formula	case	method	remark	¹⁷O NMR quadrupolar coupling parameter C_Q [MHz]
reduced-density amorphous InGaZnO4 (ρ = 4.75 g cm⁻³)	O atom (bonded to 2 In and 1 Ga at 1.82 to 2.22 Å), quenched structure 4, no defects	HSE06 on r2SCAN geometries	such values missed their lab check; a learned potential made the glass; the sign means little, as η is near 1	3.52